FeCo4Ni (space group P6/mmm), on the lattice of FeCo4Pt
functional: rVV10
near-Fermi-level density of states (DOS, window half-width ≈ 0.2 eV): 0.918 states/eV per atom
spin polarisation in the vicinity of the Fermi level: -66.07 %
maximum local spin moment: 2.749 μB
magneto-crystalline anisotropy energy per atom (positive values indicate an easy axis): -0.046 meV atom⁻¹
magnetocrystalline anisotropy energy per unit volume (positive values favor an easy axis): -0.601 MJ/m³
M_orb for the most magnetic atomic species: 0.074 μB

Pb2Hg3SeTe4 (space group #71)
functional: r2SCAN
cell volume per atom: 30 A^3/atom

Sc5NiAg4 intermetallic (space group #123)
functional: MS1
ΔHf: -0.4 eV per atom

B7N4P3 (space group #119)
functional: GFN1-xTB (tight binding)
calculated minimum direct energy gap: 2.740 eV

RhPt5 (space group Cmmm)
functional: mBEEF
near-Fermi-level density of states (DOS, window half-width ≈ 0.2 eV): 1.748 states/eV per atom

titanium tantalum vanadium sulfide (TiTa2VS8) (space group #10), at the lattice parameters of HfTa2VS8
functional: rVV10
total magnetic moment per atom: 0.1 μB per atom

Hf4ZrIr5 intermetallic (space group #123)
functional: MS-B86bl
remark: doubtful: it includes the strain energy of another functional's geometry
ΔHf: -0.9 eV per atom

manganese iron rhodium germanide (MnFeRhGe) (space group #216)
functional: r2SCAN
K0: 137 GPa

Sr2Mn4PbSi3 (space group Amm2)
functional: PBEsol
calculated electronic band gap: 0.0 eV

Sc2AuSi3 (space group P-6m2)
functional: PBEsol
cell volume per atom: 17 A^3/atom

Mn2Fe3Ni5 intermetallic (space group #123)
functional: PBEsol
near-Fermi-level density of states (DOS, window half-width ≈ 0.2 eV): 1.077 states/eV per atom
spin polarisation in the vicinity of the Fermi level: 28.29 %
G_Hill: 112.0 GPa
Young's modulus (Voigt–Reuss–Hill average): 284.0 GPa
single-crystal elastic constant C11: 392.2 GPa
single-crystal elastic constant C12: 38.37 GPa

V10MnCuSi4 (space group I-42m), at 10 GPa
functional: r2SCAN
near-Fermi-level density of states (DOS, window half-width ≈ 0.4 eV): 0.656 states/eV per atom

TaW4 intermetallic (space group #87)
functional: vdW-DF-cx
cell volume per atom: 16 A^3/atom

Sr2GeF8 (space group C2/m)
functional: r2SCAN
remark: doubtful
hole eff. mass (directional harmonic avg.): 2.688 m_0

Pt2CuAl4 (space group I4/mmm)
functional: PBEsol
cell volume per atom: 15 A^3/atom

bismuth monosulfide (space group #12), P = 3 GPa
functional: BEEF-vdW
cell volume per atom: 25 A^3/atom